Calculated properties

According to RPBE on rescaled r2SCAN geometries, P trapped at a vacancy of Al in Al2Cu (space group I4/mcm) (remark: not checked against measurements) has a log10 of the vacancy-to-host-atom ratio at which half of the phosphorus is trapped at 100 °C of -23.2, a log10 of the vacancy-to-host-atom ratio at which half of the phosphorus is trapped at 400 °C of -13.0 and a log10 of the vacancy-to-host-atom ratio at which half of the phosphorus is trapped at 800 °C of -8.3.